{"formula": "Mg3VN3", "sg": "Cmcm", "case": "S substituting for N (5-fold site), 1 in 12", "xc": "DFT-PBEsol", "a [Å]": 7.986, "b lattice parameter [Å]": 9.594, "c-axis lattice parameter [Å]": 4.509, "⟨dNN⟩ at the dopant site [Å]": 2.185, "change in average atomic volume [%]": 4.548}